bare Cu(111), inhibitor layer of CF3COOH (bound by CF3COOH → C2O2F3* + ½ H2), 1.48 nm² cell by optB88-vdW//r2SCAN+rVV10 (remark: r2SCAN+rVV10 missed its lab check on layers' densities and losses) => stepwise reaction energy per added molecule for a coverage increase from 4 to 4.7 molecules/nm² -0.88 eV, stepwise reaction energy per added molecule for a coverage increase from 4.7 to 5.4 molecules/nm² -0.67 eV, stepwise reaction energy per added molecule for a coverage increase from 5.4 to 6.1 molecules/nm² -0.85 eV, stepwise reaction energy per added molecule for a coverage increase from 6.1 to 6.7 molecules/nm² 2.45 eV
bare (0001)-oriented α-Al2O3 substrate, ordered monolayer of the thiol C12H23F3S (R-SH → RS* + H*, R = 12,12,12-trifluorododecyl, H* on a surface anion) by optB88-vdW on rev-vdW-DF2 geometries (remark: not checked against measurements; a small difference, which magnifies errors; at one density or more, includes a rearrangement of the surface; at one density or more, a surface atom has sunk, which raises the work function, and another form may be as low) => ΔE_rxn per additional molecule for a coverage change from 3.41 to 3.83 nm⁻² (exothermic if negative) -2.1 eV
bare Ru(0001) slab, inhibitor layer of 1-hexyne (bound by BuCCH → C6H9* + ½ H2), 1.57 nm² cell by optB88-vdW//r2SCAN+rVV10 (remark: r2SCAN+rVV10 missed its lab check on layers' densities and losses) => stepwise reaction energy per added molecule for a coverage increase from 4.4 to 5.1 molecules/nm² -1.75 eV, stepwise reaction energy per added molecule for a coverage increase from 5.1 to 5.7 molecules/nm² -1.93 eV, stepwise reaction energy per added molecule for a coverage increase from 5.7 to 6.3 molecules/nm² -1.53 eV, stepwise reaction energy per added molecule for a coverage increase from 6.3 to 7 molecules/nm² 1.78 eV
bare Mo(110), ordered monolayer of the carboxylic acid C11H5F17O2 (R-COOH → RCOO* + ½ H2, R = 1H,1H,2H,2H-perfluorodecyl) by optB88-vdW on rev-vdW-DF2 geometries (remark: not checked against measurements; a small difference, which magnifies errors; at one density or more, a carboxylate has bent over, and binds through its carbon too) => ΔE_rxn per additional molecule for a coverage change from 2.38 to 2.86 nm⁻² (exothermic if negative) -3.1 eV, ΔE_rxn per additional molecule for a coverage change from 2.86 to 3.58 nm⁻² (exothermic if negative) -3.4 eV
amorphous Ta2O5 with 4.7 OH per nm², inhibitor layer of aniline (bound by aniline + OH* → C6H6N* + H2O), 1.27 nm² cell by r2SCAN+rVV10 (remark: this method missed its lab check on layers' densities and losses; one patch of a glass that a learned potential made; the slab has a lower form) => stepwise reaction energy per added molecule for a coverage increase from 0 to 0.8 molecules/nm² 0.07 eV, stepwise reaction energy per added molecule for a coverage increase from 0.8 to 1.6 molecules/nm² 0.09 eV, stepwise reaction energy per added molecule for a coverage increase from 1.6 to 2.4 molecules/nm² 0.08 eV, stepwise reaction energy per added molecule for a coverage increase from 2.4 to 3.1 molecules/nm² 0.15 eV
pristine anatase TiO2(101), ordered monolayer of the amine C6H7N (R-NH2 → RNH2*, R = phenyl) by rev-vdW-DF2 (remark: not checked against measurements; a small difference, which magnifies errors) => ΔE_rxn per additional molecule for a coverage change from 2.58 to 3.45 nm⁻² (exothermic if negative) -1.2 eV, ΔE_rxn per additional molecule for a coverage change from 3.45 to 5.17 nm⁻² (exothermic if negative) -0.3 eV
a-SiO2 slab with 4.1 surface OH per nm², inhibitor layer of pinacolborane (bound by HBpin + H* → BC6H12O2* + H2), 1.45 nm² cell by ωB97M-V//r2SCAN+rVV10 (remark: r2SCAN+rVV10 missed its lab check on layers' densities and losses; one patch of a glass that a learned potential made; sensitive to the site; the slab has a lower form; this layer may not form) => stepwise reaction energy per added molecule for a coverage increase from 0 to 0.7 molecules/nm² -1.78 eV, stepwise reaction energy per added molecule for a coverage increase from 0.7 to 1.4 molecules/nm² -1.21 eV, stepwise reaction energy per added molecule for a coverage increase from 1.4 to 2.1 molecules/nm² -1.52 eV, stepwise reaction energy per added molecule for a coverage increase from 2.1 to 2.8 molecules/nm² -1.02 eV, stepwise reaction energy per added molecule for a coverage increase from 2.8 to 3.4 molecules/nm² -0.41 eV
hydroxylated monoclinic ZrO2(-111) with 4.5 bridging OH nm⁻², inhibitor layer of trimethoxy(propyl)silane (bound by Si(nPr)(OMe)3 + H* → SiC5H13O2* + CH4O), 1.33 nm² cell by r2SCAN+rVV10 (remark: this method missed its lab check on layers' densities and losses; sensitive to the site) => stepwise reaction energy per added molecule for a coverage increase from 0 to 0.8 molecules/nm² -1.74 eV, stepwise reaction energy per added molecule for a coverage increase from 0.8 to 1.5 molecules/nm² -1.81 eV, stepwise reaction energy per added molecule for a coverage increase from 1.5 to 2.3 molecules/nm² -1.77 eV, stepwise reaction energy per added molecule for a coverage increase from 2.3 to 3 molecules/nm² 0.46 eV
HfO2(-111) (monoclinic, clean surface), ordered monolayer of the sulfonic acid C4H10O3S (R-SO3H → RSO3* + H*, R = butyl, H* on a surface anion) by BEEF-vdW on rev-vdW-DF2 geometries (remark: not checked against measurements; a small difference, which magnifies errors) => ΔE_rxn per additional molecule for a coverage change from 2.29 to 4.58 nm⁻² (exothermic if negative) -1.2 eV
bare W(110) slab, inhibitor layer of octylphosphonic acid (bound by OctPO3H2 → PC8H18O3* + ½ H2), 1.48 nm² cell by RPBE//r2SCAN+rVV10 (remark: r2SCAN+rVV10 missed its lab check on layers' densities and losses) => stepwise reaction energy per added molecule for a coverage increase from 4 to 4.7 molecules/nm² 1.23 eV
dimerized Si(100)-(2×1) slab bearing one OH per dimer along one side of the row and one H per dimer along the other, inhibitor layer of aniline (bound by aniline → C6H6N* + H*, opening a bond of the surface), 1.18 nm² cell by HSE06-D3(BJ)//r2SCAN+rVV10 (remark: r2SCAN+rVV10 missed its lab check on layers' densities and losses; this layer may not form) => stepwise reaction energy per added molecule for a coverage increase from 0 to 0.8 molecules/nm² -0.83 eV, stepwise reaction energy per added molecule for a coverage increase from 0.8 to 1.7 molecules/nm² -1.02 eV, stepwise reaction energy per added molecule for a coverage increase from 1.7 to 2.5 molecules/nm² -0.70 eV, stepwise reaction energy per added molecule for a coverage increase from 2.5 to 3.4 molecules/nm² 0.42 eV
clean TiN(100) surface, inhibitor layer of butanal (bound by butanal → C4H7O* + ½ H2), 1.78 nm² cell by rev-vdW-DF2//r2SCAN+rVV10 (remark: r2SCAN+rVV10 missed its lab check on layers' densities and losses) => stepwise reaction energy per added molecule for a coverage increase from 0 to 0.6 molecules/nm² -1.24 eV, stepwise reaction energy per added molecule for a coverage increase from 0.6 to 1.1 molecules/nm² -1.32 eV, stepwise reaction energy per added molecule for a coverage increase from 1.1 to 2.2 molecules/nm² -1.36 eV, stepwise reaction energy per added molecule for a coverage increase from 2.2 to 2.8 molecules/nm² -1.30 eV, stepwise reaction energy per added molecule for a coverage increase from 2.8 to 3.9 molecules/nm² -1.15 eV, stepwise reaction energy per added molecule for a coverage increase from 3.9 to 4.5 molecules/nm² -0.82 eV
unmodified cobalt (0001), ordered monolayer of the alkyne C6H10 (R-C≡CH → RCC* + ½ H2, R = butyl) by BEEF-vdW on rev-vdW-DF2 geometries (remark: not checked against measurements; a small difference, which magnifies errors) => ΔE_rxn per additional molecule for a coverage change from 3.81 to 4.76 nm⁻² (exothermic if negative) -1.6 eV, ΔE_rxn per additional molecule for a coverage change from 4.76 to 5.44 nm⁻² (exothermic if negative) -0.2 eV
WO3(001) (monoclinic, clean surface), ordered monolayer of the alcohol C10H5F17O (R-OH → RO* + H*, R = 1H,1H,2H,2H-perfluorodecyl, H* on a surface anion) by optB88-vdW on rev-vdW-DF2 geometries (remark: not checked against measurements; a small difference, which magnifies errors; at one density or more, protons moved, so the layer isn't quite the equation's product) => ΔE_rxn per additional molecule for a coverage change from 1.84 to 3.69 nm⁻² (exothermic if negative) -2.5 eV
pristine Cu2O(111), ordered monolayer of the carboxylic acid C13H23F3O2 (R-COOH → RCOO* + H*, R = 12,12,12-trifluorododecyl, H* on a surface anion) by optB88-vdW on rev-vdW-DF2 geometries (remark: not checked against measurements; a non-stoichiometric surface may be more stable; a small difference, which magnifies errors; at one density or more, protons moved, so the layer isn't quite the equation's product; at one density or more, includes a rearrangement of the surface) => ΔE_rxn per additional molecule for a coverage change from 2.15 to 3.23 nm⁻² (exothermic if negative) -3.5 eV